Calculated properties

| formula | symmetry | system | functional | remark | result |
|---|---|---|---|---|---|
| orthorhombic BaAg2TiS4 | No. 23 | - | PET-OMat-S (machine-learned potential) | without LO-TO splitting | maximum zone-center phonon frequency (no LO-TO splitting) 399 1/cm |
| hexagonal Nb2CP | No. 194 | point defect Br_P, sublattice concentration 1/8 | PET-OMAD-S (machine-learned potential) | - | substitution energy 2.01 eV |
| rhombohedral HgCdSeTe (11-20) surface | No. 160 | 9.1 Å thick | PBE | - | electron affinity χ 4.34 eV |
| SnSi5C4Ge2 | P3m1 | - | r²SCAN+D3(BJ)-ATM | - | near-Fermi-level density of states (DOS, window half-width ≈ 0.4 eV) 0.126 states/eV per atom |